Simulation summary

We ran PBEsol on tetragonal (P42/nmc) HfO2 with Y on 9.38% of the cation sites and V on 9.38% of the cation sites (stress-free, one quasi-random Hf26Y3V3O64 cell) (remark: the same calculation in r2SCAN+rVV10 missed its lab check; the tetragonal cell is distorted, and is tetragonal only on average; the cell is held, and may deform if free) and found that its one third of the trace of the static dielectric tensor at fixed strain is 38.7, its smallest eigenvalue of the static ε_r tensor at zero strain change is 24.9, its intermediate principal static dielectric constant at constant strain is 42.1 and its largest principal static dielectric constant at fixed strain is 49.2. When an O atom (bonded to 1 In, 2 Ga and 1 Zn; 2.49 Å from the defect) at an O vacancy with one H 2.3 Å away (charge -1; as H on metal; the missing O was bonded to 3 In and 1 Ga; the metals nearest to the vacant site are Ga at 1.8 Å, In at 2.1 Å, In at 2.3 Å, In at 2.7 Å and Zn at 3.0 Å) in a-InGaZnO (In:Ga:Zn = 3:1:2) is calculated with LAK on r2SCAN geometries (remark: such values missed their lab check; a learned potential made the glass; the structure isn't a minimum in HSE06; it may ionize in a larger cell; metals trap two of the electrons, and in HSE06 such forms are almost never as stable as charge +1), the nuclear quadrupole coupling constant C_Q of ¹⁷O is -3.54 MHz. When a pair made of a Ti dopant on a Hf site and an Y dopant on a Hf site (TiHf–YHf) in ordered Hf0.5Zr0.5O2 in Pc (polar orthorhombic phase, Hf and Zr in alternate (001) planes, charge 0, spin 1/2, about C1 symmetry, nucleus: Zr with 7 O at 2.03 to 2.29 Å, 2.27 Å from the atom with the most spin) is calculated with PBEsol on HSE06 geometries (remark: hardly checked against measurements for such a metal; a lower, rearranged state exists; the isotropic part lacks core polarization), the Zr-91 spin-dipolar hyperfine constant A_dip (A∥ = A_iso + 2A_dip) is -0.60 MHz. We ran r2SCAN+rVV10 on a surface O atom (bonded to 2 Si, and to Al of the adsorbate; 0.1 Å above the adsorbate-free surface's top heavy atom) beside intact adsorbed AlMe2Cl on bare α-quartz SiO2(0001), closed by siloxane bridges (surface coverage 0.70 nm⁻²) and found that its O–Si bond length is 1.65 Å and its substrate–adsorbate bond distance d(O–Al) is 2.25 Å. When an O atom (in C4H11O3Si; bonded to C and Si, and to Hf of the surface; one of 2 alike) of the adsorbed product of the step O-Si(OEt)3* + H2O → O-Si(OH)(OEt)2* + EtOH (earlier: Si(OEt)4 binds at O-H and loses OEt as EtOH) on hydroxylated monoclinic HfO2 (-111) facet with 2.3 terminal OH and 2.3 μ-OH groups per nm² (surface coverage 0.76 nm⁻²) is calculated with r2SCAN on r2SCAN+rVV10 geometries (remark: the product may have lower forms), the Bader atomic charge q(O) in the electronic ground state is -1.37 e, the atoms-in-molecules (AIM) charge on O with the core vacancy present and its charge counted is -0.80 e, the increase in the adsorbate's Bader electron population with the core hole (an overestimate of the charge transfer) is 0.19 and the initial-state O 1s CLS range over like atoms (max − min) is 0.24 eV. When the reaction N(surface) + 3 HF(g) → 3 F(surface) + NH3(g) on GaN(0001) at 3 F per 4 top-layer Ga, in which 5.7 N atoms per nm² have each been replaced by 3 F (periodic surface cell, 1.05 nm² in area) is calculated with rev-vdW-DF2//r2SCAN+rVV10 (remark: not checked against measurements; a rebuilt layer, which a real surface needn't reach; the polar slab has an unscreened field), the mean ΔE_rxn from zero up to this coverage is -2.00 eV and the average ΔE of reaction over the coverage range from 3.8 per nm² to the present coverage is -1.57 eV. We ran PBEsol on r2SCAN geometries on Ca at a substitutional site (CaRu) in hexagonal ruthenium in P63/mmc (remark: not checked against measurements) and found that its Ca defect formation energy (reference: elemental bulk Ca) is 2.66 eV. We ran r2SCAN on an O atom (bonded to 2 In, 1 Ga and 1 Zn at 1.88 to 2.40 Å) in amorphous In-Ga-Zn oxide (In:Ga:Zn = 2:1:3) (defect-free, quenched sample 7) (remark: such values missed their lab check; a learned potential made the glass; the sign means little, as η is near 1) and found that its nuclear quadrupole coupling constant C_Q of ¹⁷O is 3.48 MHz and its asymmetry parameter η of the electric field gradient tensor is 0.92. When cleavage of one Mo–N(CH3)2 bond in adsorbed Mo((CH3)3CN)2(N(CH3)2)2 to give Mo((CH3)3CN)2(N(CH3)2)* + N(CH3)2* on the Mo(321) slab precovered by 5.4 CH3 species per nm² (slab area 1.67 × 10⁻¹⁴ cm² per cell) is calculated with harmonic transition-state theory on RPBE//rev-vdW-DF2 (remark: the layer rearranges into a higher form than its reference, and a lower one may exist; an adsorbed state may be short-lived; the barrier may be far too high, as the path may not begin at the reactant's lowest pose; the saddle has no imaginary mode on a rigid slab; the search may have missed a lower arrangement of the layer; may be too fast, as any rise to the separated fragments isn't counted; the reactant is unbound in this method, so this means little), the log10 of the forward rate coefficient in s⁻¹ at 200 °C is 0.0, the log10 of the forward rate coefficient in s⁻¹ at 300 °C is 2.2 and the log10 of the forward rate coefficient in s⁻¹ at 400 °C is 3.7. We ran r2SCAN-D4//ωB97X-D3(BJ) on the reactant complex of the gas-phase protolysis Pt(CH3O)(MeCp)(CH3)2 + CH3OH → Pt(CH3O)2(MeCp)(CH3) + CH4 (S = 0) (remark: not checked against measurements) and found that its H_rel (298 K, separated reactants as zero) is -45.3 kJ mol⁻¹. When a Zn atom (bonded to 3 O; to 4 O without the defect; 2.47 Å from the defect) at an O vacancy (charge +2; the missing O was bonded to 4 Zn; nearest metals Zn at 2.4 Å, Zn at 2.5 Å, Zn at 2.7 Å, Zn at 2.8 Å and Zn at 3.2 Å) in amorphous gallium zinc oxide with an atomic Ga:Zn ratio of 1:2 is calculated with LAK on r2SCAN geometries (remark: such values missed their lab check; a learned potential made the glass), the ⁶⁷Zn C_Q is 49.0 MHz. We ran r2SCAN on a Ga atom (bonded to 4 O and 1 H; to 4 O without the defect; 1.74 Å from the defect) at interstitial H (charge -1; as H on metal; nearest metals Zn at 1.6 Å, Ga at 1.7 Å, Zn at 3.0 Å, Ga at 3.2 Å and In at 3.3 Å) in amorphous InGaZnO4 (cooled at 3 K/ps) (remark: such values missed their lab check; a learned potential made the glass; usually not the lowest form at this charge; the sign means little, as η is near 1) and found that its ⁷¹Ga C_Q is 13.3 MHz and its asymmetry parameter η of the electric field gradient tensor is 0.99. When a single In adatom on Pt(100) is calculated with transition-state theory on RPBE with r2SCAN+rVV10's prefactor (remark: the same calculation in r2SCAN+rVV10 missed its lab check on barriers; the prefactor is assumed, and may be tenfold off), the atomic exchange rate per path, adatom with surface atom, at 25 °C is 2000 s⁻¹, the atomic exchange rate per path, adatom with surface atom, at 100 °C is 150000 s⁻¹, the atomic exchange rate per path, adatom with surface atom, at 250 °C is 2.1e+07 s⁻¹ and the atomic exchange rate per path, adatom with surface atom, at 400 °C is 3.2e+08 s⁻¹. We ran r2SCAN+rVV10 on rescaled rev-vdW-DF2 geometries on inward diffusive transport of O at the mixed Al–Co termination of CoAl(110) (4.4 O/nm² adlayer (3/cell), weakest-bound atom, subsurface ≤ 2.15 Å deep → 2.15–4.3 Å deep, most stable site of each range, rest on the surface) (remark: not checked against measurements; the slab may have a lower magnetic state; not the effective barrier, as the route passes a lower minimum that would trap the atom) and found that its E_TS − E_IS without zero-point energy is 1.74 eV. When a normal Al-O bond in the near-interface region of Al2SiO5 on GaN(0001) (1.4 Å into the amorphous Al2SiO5 from interface 1, the Ga face, (0001), of GaN against Al2SiO5, total charge 0, reaction: Al-O + H2 → Al-H + H-O) is calculated with HISS + transition-state theory with a kT/h prefactor (remark: one path at one site in one model; the bonds that change differ from those named; not checked against measurements), the log10 of the ZPE-corrected forward rate constant in s⁻¹ at 125 °C is -21.0, the log10 of the ZPE-corrected forward rate constant in s⁻¹ at 400 °C is -6.9, the log10 of the ZPE-corrected reverse rate constant in s⁻¹ at 125 °C is 5.8 and the log10 of the ZPE-corrected reverse rate constant in s⁻¹ at 400 °C is 8.9. We ran transition-state theory with Eckart tunneling on ωB97M-V//ωB97X-D3(BJ) on the oxidative addition reaction PtCl2(CO)2 + HF → PtHCl2F(CO)2 in the gas phase (remark: this method missed its lab check on rates; a far lower saddle may exist; may be far slower at low pressure) and found that its common logarithm of the high-pressure limiting rate coefficient in cm³ molecule⁻¹ s⁻¹ at 100 °C is -54.7, its common logarithm of the high-pressure limiting rate coefficient in cm³ molecule⁻¹ s⁻¹ at 200 °C is -45.9, its common logarithm of the high-pressure limiting rate coefficient in cm³ molecule⁻¹ s⁻¹ at 300 °C is -40.1 and its common logarithm of the high-pressure limiting rate coefficient in cm³ molecule⁻¹ s⁻¹ at 400 °C is -36.0. When the Au(001)/P4mm-PbZr0.5Ti0.5O3(001)/Au(001) junction in short circuit (16 cation planes thick, ending in (Zr,Ti)O2 below and PbO above, ordered alloy, fcc Au strained to fit the film, abrupt single-domain model, polarized away from the top interface, planes counted from the interface that the polarization points away from) is calculated with r2SCAN+rVV10 (remark: not checked against measurements), the average Bader charge of the cations in cation plane 1 is 1.41 e, the average Bader charge of the cations in cation plane 2 is 2.46 e, the average Bader charge of the cations in cation plane 3 is 1.41 e, the average Bader charge of the cations in cation plane 4 is 2.47 e, the average Bader charge of the cations in cation plane 5 is 1.41 e and the average Bader charge of the cations in cation plane 6 is 2.47 e. When an In atom (bonded to 6 O; 2.60 Å from the defect) at interstitial H (charge -1; as a hydroxyl; nearest metals Zn at 2.6 Å, In at 2.6 Å, In at 2.7 Å, In at 2.8 Å and In at 2.8 Å) in amorphous indium zinc oxide with an atomic In:Zn ratio of 5:1 is calculated with r2SCAN (remark: not checked against measurements; a learned potential made the glass; it may ionize in a larger cell; metals trap two of the electrons, and in HSE06 such forms are almost never as stable as charge +1; includes a lasting rearrangement of the glass; without the cell's charged background, about 0.2 eV higher per unit of positive charge; with the core hole its sign may differ), the initial-state ΔBE(In 1s) vs. the In mean in the defect-free film is -0.11 eV and the ΔE_B(In 1s, initial state) with respect to the same site in the defect-free cell is 0.26 eV. When the reaction Mo(N(CH3)2)3(NH)* → Mo(N(CH3)2)2(NH)* + N(CH3)2* on Mo/N-terminated β-Mo2N(001) is calculated with rev-vdW-DF2 (remark: this method puts whole depositions too far uphill), the reaction energy relative to isolated adsorbed species, without coadsorbate interactions is 0.10 eV. We ran r2SCAN on Ni at the coincidence interface of Mo(110) with Ru(0001) (substituting on the most compressed Mo site, one solute atom per 1.05 nm², matched at 15:16 surface cells, rotated by 24.7°, Ru strained by 3% and 0.9%) (remark: not checked against measurements; an idealized interface, with no sites tried inside the Ru) and found that its ΔE_seg (bulk Mo substitutional reference, negative = exothermic segregation) is -0.38 eV. We ran PBEsol on F in place of Cu at a Σ5 symmetric tilt grain boundary in FCC Cu (boundary plane (310), tilt axis [001]) (boundary decorated with one F atom per 0.20 nm², elongated along its normal at 0 K with the cross-section held fixed, bicrystal cell of 40 sites, smallest width 3.6 Å, interboundary distance 12 Å) (remark: not checked against measurements) and found that its change in ideal tensile strength (ITS) with respect to the undoped grain boundary is -27.1 %. We ran r2SCAN on the bound C–vacancy pair, with the vacancy on the B site, in hexagonal hafnium diboride in P6/mmm (C coordinated by 3 B) (remark: not checked against measurements) and found that its binding energy E_b between the vacancy and the C interstitial (zero-point vibrations omitted, positive if binding is favourable) is 6.10 eV and its vacancy trapping energy of interstitial carbon with zero-point correction (positive when trapping is favorable) is 6.15 eV. We ran rev-vdW-DF2//r2SCAN+rVV10 on the H-covered 4H-SiC(0001) face (H:Si = 1:1 in the top layer) after 12.2 H per nm² are replaced by I (periodic surface cell, 0.98 nm² in area) (remark: a rebuilt layer, which a real surface needn't reach; on the hexagonally stacked one of this polytype's two terraces; r2SCAN+rVV10 missed its lab check on level shifts) and found that its vacuum level shift relative to the unmodified surface, referenced to the electrostatic potential deep in the slab is 0.77 eV. We ran rev-vdW-DF2 on the elementary step Zn(C2H5)2* → Zn(C2H5)* + C2H5* on Ir(111) at an Cl precoverage of 6.8 nm⁻² (slab area 1.03 × 10⁻¹⁴ cm² per cell) (remark: this method missed its lab check on clean surfaces' barriers; the saddle is mainly another motion than the bond's breaking) and found that its energy of the activated complex relative to the reactant in the gas phase is -1.19 eV and its ΔE_a,app (covered − clean), with gas-phase reference states is 0.64 eV.